First-principles data

When Au5Cu4Ge in P4/mmm is calculated with DFT-PBEsol (remark: without LO-TO splitting), the maximum zone-center phonon frequency (no LO-TO splitting) is 188 cm⁻¹.
When Sr2Zr2Sb2OF2 in I4/mmm is calculated with DFT-PBEsol (remark: without LO-TO splitting), the maximum zone-center phonon frequency (no LO-TO splitting) is 504 cm⁻¹.